AgCuSc2Ba2Se6 (space group Pm) | SCAN+rVV10 (remark: doubtful: it includes the strain energy of another functional's geometry) | formation energy referenced to the P21/m phases of BaScCuSe3 and BaScAgSe3 8.518 meV atom⁻¹